Within r2SCAN+SOC, Nb6WRh in Pm-3 is found to have a density of states N(E) averaged over approximately E_F ± 0.4 eV of 0.941 states/eV per atom.
Within HSE06 hybrid DFT, As-site Te (Te_As) in rock-salt InAs in Fm-3m (1/16 substitution) (remark: doubtful) is found to have a density of states N(E) averaged over approximately E_F ± 0.4 eV of 0.483 states/eV per atom.
Within mBEEF, neutral Ag on the La site (Ag_La) in La2Ni3AgSi4 in P-4m2 (calculated in a cell of 30 atoms) is found to have a density of states N(E) averaged over approximately E_F ± 0.4 eV of 0.480 states/eV per atom.
Sc2AsSb in P63/mmc was studied in BLYP (remark: doubtful), where its density of states N(E) averaged over approximately E_F ± 0.4 eV equals 0.259 states/eV per atom.
Within r2SCAN meta-GGA, a neutral Cr vacancy in Cr2Ru in Fd-3m (24-atom cell) is found to have a density of states N(E) averaged over approximately E_F ± 0.4 eV of 0.918 states/eV per atom.
Ga substituting for Cu in Cu2Al3 in P-3m1 (1 in 12) was studied in MVS, where its density of states N(E) averaged over approximately E_F ± 0.4 eV equals 0.230 states/eV per atom.
Within HSE06 hybrid DFT, N-site O (O_N) in filled β-Mn-type Mo3Pd2N (1/4 substitution) is found to have a density of states N(E) averaged over approximately E_F ± 0.4 eV of 0.357 states/eV per atom.
Neutral Pt on the Al site (Pt_Al) in PtCuAl2 in Fm-3m (calculated in a cell of 32 atoms) was studied in GGA-PBEsol, where its density of states N(E) averaged over approximately E_F ± 0.4 eV equals 0.265 states/eV per atom.
Within DFT-LDA, Ti5Al in Cmmm is found to have a density of states N(E) averaged over approximately E_F ± 0.4 eV of 1.327 states/eV per atom.
Within HISS, a neutral O interstitial defect (O_i) in CoNi2Cu5 in Pm (calculated in a cell of 32 atoms) (remark: doubtful: the cells may be in different spin or electronic states, so their differences needn't come from the stated change) is found to have a density of states N(E) averaged over approximately E_F ± 0.4 eV of 0.199 states/eV per atom, a spin polarization around the Fermi energy of -5.17 %, a total spin moment m_s of the cell of 14.57 μB and a maximum local spin moment of 1.913 μB.
Within r2SCAN meta-GGA, a neutral Au vacancy (V_Au) in Mg4AuCu in I422 (calculated in a cell of 48 atoms) is found to have a density of states N(E) averaged over approximately E_F ± 0.4 eV of 0.351 states/eV per atom.
La16Sb4Se11S in Fmm2 was studied in r2SCAN+SOC, where its density of states N(E) averaged over approximately E_F ± 0.4 eV equals 0.568 states/eV per atom.
NaCl-type PuP was studied in r2SCAN meta-GGA (remark: doubtful: the cells may be in different spin or electronic states, so their differences needn't come from the stated change), where its density of states N(E) averaged over approximately E_F ± 0.4 eV equals 1.591 states/eV per atom and its spin polarization around the Fermi energy equals 97.48 %.
Si-site Pd (Pd_Si) in MnP-type PtSi (1/16 substitution) was studied in HSE12s, where its density of states N(E) averaged over approximately E_F ± 0.4 eV equals 0.177 states/eV per atom.
Ru-site Pd (Pd_Ru) in SrRu2GeP in I4mm (1/10 substitution) was studied in rev-vdW-DF2, where its density of states N(E) averaged over approximately E_F ± 0.4 eV equals 0.381 states/eV per atom.
TiNi2Cu in P4/mmm was studied in r2SCAN meta-GGA, where its density of states N(E) averaged over approximately E_F ± 0.4 eV equals 0.467 states/eV per atom.